DFT results

Compound  Symmetry  Case  Method  Remark  Result
CaLa2Ag6  P6/mmm  Zr substituting for La, 1 in 6  rMS-RPBEl  doubtful: it includes the strain energy of another functional's geometry  substitution energy E_sub 1.3 eV
EuAgCuGe2  F222  -  DFT (PBEsol)  -  atomic volume 19 Å3/atom